Simulation summary

According to ωB97M-V//ωB97X-D3(BJ), gaseous NbH5 (name: niobium pentahydride) has a cation relaxation energy (E_rearranged − E_neutral geometry) of -3.63 eV and an energy of the optimised anion relative to the vertically formed anion of -0.21 eV. At the r²SCAN+rVV10 level, the reaction Si-C + HCl → Si-Cl + H-C of one molecule with one Si-C bond in hydrogenated amorphous silicon carbonitride (SiCN:H) with 39% H (modelled as Si36N22C28H54) (at one 1.91 Å bond picked as typical, with the attacked Si bonded to 1 N and 3 C, and the leaving C to 4 Si at angles of 99°, 102° and 108° to the bond) (remark: the glass is a bond-switching model; the molecule splits at another bond first) shows a computed supercell band gap at Γ in the product state of 3.90 eV. At the HSE06 on r²SCAN+rVV10 geometries level, zinc blende AlN with Zn on 12.5% of the cation sites and Hf on 12.5% of the cation sites (stress-free, one quasi-random Al36Zn6Hf6N48 cell) (remark: not checked against measurements) shows a ΔEv relative to wurtzite (anion alignment) of -0.29 eV and a LUMO level relative to the wurtzite phase's LUMO, aligned at the anions of -0.26 eV. According to rev-vdW-DF2, Al(dmap)Cl2 adsorbed on Al/Ni-terminated NiAl(110) (dmap: 1-dimethylamino-2-propoxide) (remark: an adsorbate has partly split) has a minimum bond length from adsorbed-species aluminum to surface nickel of 2.40 Å, a nearest-neighbor distance from adsorbate Al to surface Al of 3.00 Å, a minimum bond length from adsorbed-species oxygen to surface aluminum of 1.89 Å, a minimum bond length from adsorbed-species chlorine to surface aluminum of 2.31 Å, a C–C bond length in the adsorbate of 1.52 Å and an Al–O bond length in the adsorbate of 1.90 Å. At the r²SCAN with HSE06 band edges level, a nitrogen interstitial defect in hafnium zirconium oxide (HfZrO4) (P-1) (ordered phase of the alloy, optimal growth conditions for incorporation, N chemical potential -1.03 eV relative to its elemental reference) (remark: a lower state may be missing; not checked against measurements) shows a defect formation energy at the valence band maximum (q = +3) of 0.43 eV, a defect formation energy at the valence band maximum (q = +2) of 1.36 eV, a defect formation energy at the valence band maximum (q = +1) of 3.19 eV, a defect formation energy at the valence band maximum (q = 0) of 5.63 eV, a defect formation energy at the valence band maximum (q = -1) of 8.04 eV and a defect formation energy at the valence band maximum (q = -2) of 12.22 eV. At the CCSD(T)//ωB97X-D3(BJ) level, e + CHCl2I → Cl + CHClI+ + 2e (dissociative ionization, gas phase) shows a thermochemical threshold at 0 K of 11.08 eV. According to BEEF-vdW on rev-vdW-DF2 geometries, an ordered monolayer of the aminosilane C8H21NSi (O-H* + R-SiMe2(NMe2) → O-SiMe2R* + HNMe2, R = butyl) on α-quartz SiO2(0001) with 9.7 geminal silanols per nm² (3.25 molecules per nm², 2 per cell) (remark: not checked against measurements) has a grafting energy per molecule from the vapour onto the ungrafted surface (favourable when negative) of -0.24 eV. According to RPBE//rev-vdW-DF2, Al(CH3)Cl on Rh(211) (remark: the same calculation in rev-vdW-DF2 missed its lab check; some starts fell apart, so it may be short-lived) has a formation energy relative to Al(s), CH4(g), HCl(g) and H2(g) of -2.01 eV. At the hybrid DFT (HSE06) level, a regular Al-O bond near the interface of Al2O3 on Ga-terminated GaAs(001) (1.2 Å into the amorphous Al2O3 from interface 1, the upper cation-terminated (001) face of GaAs against Al2O3, total charge 0, reaction: Al-O + HF → Al-F + H-O) (remark: one path at one site in one model; the bonds that change differ from those named; may include a change elsewhere in the stack; the start is hardly a minimum; not checked against measurements) shows an energy of the initial state with respect to the neutral site plus free HF of 0.87 eV. At the DFT (PBEsol) level, zinc blende GaN with Ca on 8.33% of the cation sites and Ge on 8.33% of the cation sites (stress-free, one quasi-random Ga40Ca4Ge4N48 cell) (remark: not checked against measurements) shows a lattice parameter a of 4.551 Å. According to RPBE, the B20 CoSi(001)/O/B20 CoSi(001) junction with 7.8 O atoms/nm² (bottom-up layer sequence, 0° between close-packed rows) (remark: the same calculation in r2SCAN missed its lab check; an idealized interface; the parted faces rebuild; a lower structure may exist) has a W_sep (weakest cleavage plane) of 1.58 J m-2. At the HSE06 on r²SCAN+rVV10 geometries level, zinc blende ZnO with Mg on 4.17% of the cation sites (stress-free, one quasi-random Zn46Mg2O48 cell) (remark: this method missed its lab check) shows a computed electronic band gap (counting any defect levels) of 2.54 eV. At the HSE06 on r²SCAN geometries level, Co_i at the interstitial-type Frank partial in Si (Fd-3m) (Burgers vector 1/3⟨111⟩, line along ⟨110⟩, fault plane (111), core structure: 5/7 ring, with every atom fourfold, one defect per 15.4 Å of line) (remark: the same calculation in r2SCAN missed its lab check) shows a binding energy to the dislocation (positive = attractive) for a mid-gap Fermi level, charge state 0 at the core and +1 in the bulk of 0.26 eV and a dislocation binding energy of the defect with charge 0, positive if attractive of 0.81 eV. According to PBEsol ΔSCF on r²SCAN+rVV10 geometries, a Si atom (in C3H9Si; bonded to 3 C, and to O of the surface) of the adsorbed product of the step O-H* + SiMe3(NMe2) → O-SiMe3* + HNMe2 on a-InGaZnO4 (6.9 OH/nm²) (surface coverage 0.86 nm⁻²) (remark: its lab check passed, but had no case like this; one small patch, and a learned potential made the glass; the surface is metastable, as it has a lower form; the product may have lower forms) has a Si 2p3/2 binding energy (referenced to the vacuum level of the adsorbate-free surface, calibrated to one measured line) of 105.09 eV. At the optB88-vdW//rev-vdW-DF2 level, CH3CH2CHCH2 on Ru(0001) (remark: the same calculation in rev-vdW-DF2 missed its lab check) shows an adsorbate binding energy (negative = attractive) of -1.46 eV and a formation energy (reference species: CH4(g), H2(g)) of 1.98 eV. According to ωB97X-D3(BJ), gaseous GeMe3(O2CH)⁻ (doublet, in loosely held pieces, anion of: (formato)trimethylgermane) (remark: the ion is at best metastable) has a shortest germanium–carbon distance of 1.958 Å and a shortest germanium–oxygen distance of 3.355 Å. At the hybrid DFT (HSE06) level, amorphous indium gallium zinc oxide (In:Ga:Zn = 2:3:1 in atomic ratio) with interstitial hydrogen (site-averaged) (remark: a learned potential made the glass; probably too shallow; leaves out levels buried in the valence band, so may be too shallow) shows an occupied Kohn-Sham level of H relative to the CBM, charge state -1 of -2.19 eV. According to RPBE//r²SCAN+rVV10, the reaction Zn* + F* + Si(CH3)3(OCH3)(g) → Zn(OCH3)* + SiF(CH3)3(g) at a top Zn atom (originally bonded to 4 F and 1 O) on fluorinated wurtzite ZnO(10-10) with 11.9 F/nm² (1.34 nm^2 surface supercell) (remark: not checked against measurements; the surface is metastable, as it has a lower form) has a ligand-uptake reaction energy of -0.42 eV. According to r²SCAN-D4//ωB97X-D3(BJ), the gas-phase ion-pair formation e⁻ + ZnMe2(NMe3) → ZnMe(NMe3)⁺ + CH3⁻ + e⁻ (remark: not checked against measurements) has a thermochemical threshold at 0 K of 7.83 eV. At the rev-vdW-DF2//r²SCAN+rVV10 level, an inhibitor layer of butanal (bound by butanal → C4H8O*) on a-Al2O3 (7.2 OH/nm²) (simulation cell cross-section 1.11 nm²) (remark: r2SCAN+rVV10 missed its lab check on layers' densities and losses; one patch of a glass that a learned potential made; the slab has a lower form; this layer may not form) shows a ΔE_rxn per added molecule, 0 → 0.9 nm⁻² of -0.64 eV, a ΔE_rxn per added molecule, 0.9 → 1.8 nm⁻² of -0.74 eV, a ΔE_rxn per added molecule, 1.8 → 2.7 nm⁻² of -0.35 eV, a ΔE_rxn per added molecule, 2.7 → 3.6 nm⁻² of -0.71 eV, a ΔE_rxn per added molecule, 3.6 → 4.5 nm⁻² of -1.05 eV and a ΔE_rxn per added molecule, 4.5 → 5.4 nm⁻² of 0.91 eV. According to ωB97M-V//ωB97X-D3(BJ), the gas-phase dissociation BMeBr2⁺ → BMeBr⁺ + Br (remark: not checked against measurements) has a dissociation energy at 0 K of 0.80 eV. At the ωB97M-V//ωB97X-D3(BJ) level, the gas-phase dissociative electron attachment e⁻ + GaMe2F → GaMeF + CH3⁻ (remark: not checked against measurements) shows a thermochemical threshold at 0 K of 3.15 eV. At the rev-vdW-DF2 on r²SCAN+rVV10 geometries level, an isolated Mn adatom on free-standing graphene containing a Stone-Wales defect (remark: the same calculation in r2SCAN+rVV10 missed its lab check) shows an E_sheet + E_free atom − E_sheet+atom at the most stable site of 0.89 eV, an energy at the penetration transition state, referenced to the free atom of 1.98 eV, an energy at the most stable site relative to an adatom on the pristine sheet of -0.69 eV and a saddle-point energy for permeation through the sheet, relative to an adatom on the pristine sheet of 2.17 eV. According to HSE06 on r²SCAN geometries, a Ga atom (bonded to 4 O; to 5 O without the defect; 2.29 Å from the defect) at an O vacancy (charge +2; the missing O was bonded to 3 In and 1 Ga; nearest metals In at 2.2 Å, Ga at 2.3 Å, In at 2.5 Å, In at 2.6 Å and Ga at 3.8 Å) in amorphous indium-gallium oxide (1:1 In:Ga) (remark: such values missed their lab check; a learned potential made the glass) has a quadrupole interaction constant C_Q of the ⁷¹Ga nucleus of 13.7 MHz. At the unimolecular rate theory on ωB97M-V//PBE0-D3(BJ) level, gaseous Ti(CH3)2Cp2 (10 Pa in 100 Pa of N2) (remark: this method missed its lab check on main-group rates) shows a log k upper limit (base 10, k in s⁻¹) for total one-step unimolecular decomposition at 100 °C of -3.8, a log k upper limit (base 10, k in s⁻¹) for total one-step unimolecular decomposition at 200 °C of 1.0, a log k upper limit (base 10, k in s⁻¹) for total one-step unimolecular decomposition at 300 °C of 4.1, a log k upper limit (base 10, k in s⁻¹) for total one-step unimolecular decomposition at 400 °C of 6.0 and a lower bound on decomposition temperature T_dec, defined by a total one-step unimolecular rate of 0.01 s⁻¹ of 130 °C. At the transition-state theory on r²SCAN-D4//PBE0-D3(BJ) level, the gas-phase reaction Mg(NMe2)2 + NH3 → Mg(NH2)(NMe2) + HNMe2 (remark: not checked against measurements; the saddle lies below the separated products; the reactants first form a complex; the barrier from the reactants' complex may be much higher; at the collision or kT/h limit) shows a lg(k′/s⁻¹) at 400 °C and 100 Pa coreactant partial pressure, pseudo-first-order of 6.9. At the B3LYP-D4/C-PCM level, the intermediate in the aqueous cleavage of the Si-F bond of Si(SiH3)3-F (a cluster model of silicon after a halogen's etch) by H3PO4 (3 further explicit waters, etchant at 1 mol/L, associative path; at this point: adduct) shows a Si–F distance to the leaving group of 1.717 Å, a Si-O bond length (entering group) of 2.419 Å and an entering group–reaction centre–leaving group bond angle of 175 degrees. According to PBE0-D3(BJ)//ωB97X-D3(BJ), dissociative electron attachment to gas-phase P(OH)3 forming OH⁻ and P(OH)2 (remark: not checked against measurements) has a thermochemical threshold at 0 K of 2.75 eV. At the scalar-relativistic r²SCAN level, an isolated system of one neutral neon atom and one neutral iron atom (for the lowest-energy unrestricted determinant found) shows a difference between the numbers of majority- and minority-spin electrons at 0.15 Å of 2, a difference between the numbers of majority- and minority-spin electrons at 0.2 Å of 2, a difference between the numbers of majority- and minority-spin electrons at 0.25 Å of 2, a difference between the numbers of majority- and minority-spin electrons at 0.3 Å of 0.00, a difference between the numbers of majority- and minority-spin electrons at 0.4 Å of 2 and a difference between the numbers of majority- and minority-spin electrons at 0.45 Å of 2. At the CCSD(T)//ωB97X-D3(BJ) level, the gas-phase ion-pair formation e⁻ + Me2C=CH2 → CH3CCH2⁺ + CH3⁻ + e⁻ (parent molecule: isobutene) (remark: not checked against measurements) shows a thermochemical threshold at 0 K of 11.71 eV. At the DFT (PBEsol) level, cleavage on the (0001) plane of Co (P63/mmc) (cut between atomic planes 1.98 Å apart) shows a cleavage stress σ at an opening of 0.15 Å (unrelaxed) of 21.1 GPa, a cleavage stress σ at an opening of 0.3 Å (unrelaxed) of 31.4 GPa, a cleavage stress σ at an opening of 0.45 Å (unrelaxed) of 35.7 GPa, a cleavage stress σ at an opening of 0.54 Å (unrelaxed) of 36.3 GPa, a cleavage stress σ at an opening of 0.6 Å (unrelaxed) of 36.1 GPa and a cleavage stress σ at an opening of 0.8 Å (unrelaxed) of 32.9 GPa. At the CCSD(T)//ωB97X-D3(BJ) level, dissociative electron ionisation of isolated GaF(OH) (products: GaF, OH⁺, 2 e⁻) (remark: not checked against measurements) shows a thermochemical threshold at 0 K of 14.83 eV.